{"formula": "amorphous InGaZnO4 cooled from the melt at 3 K/ps", "case": "O atom (bonded to 2 In and 1 Zn; 3.74 Å from the defect) at an O vacancy holding two H (charge 0; as two H on metals; the missing O was bonded to 2 In and 1 Ga; nearest metals Ga at 1.9 Å, In at 2.0 Å, In at 2.5 Å, Zn at 3.1 Å and Ga at 3.4 Å)", "xc": "r²SCAN", "remark": "not checked against measurements; a learned potential made the glass; with the core hole its sign may differ", "O 1s XPS binding energy shift (initial-state approximation) referenced to the mean of all O sites in the defect-free film [eV]": -0.43, "initial-state ΔBE(O 1s) vs. the same atom without the defect [eV]": 0.03}
{"formula": "(Al2Ga)≡N• dangling bond near the SiO2/polar Al0.25Ga0.75N interfaces", "case": "1.0 Å deep in Al0.25Ga0.75N, interface 2, N-face (000-1) Al0.25Ga0.75N/SiO2", "xc": "HSE06", "remark": "one site in one model; this method failed its lab check on Si and SiC", "ε_vert(0→-1) − E_VBM(Al0.25Ga0.75N) [eV]": 2.73, "lattice relaxation energy following the vertical 0 → -1 transition [eV]": 0.94, "ε_vert(-1→0) − E_VBM(Al0.25Ga0.75N) [eV]": 0.91, "lattice relaxation energy following the vertical -1 → 0 transition [eV]": 0.87, "1D configuration coordinate offset ΔQ, charge states 0/-1 [amu^½ Å]": 2.4}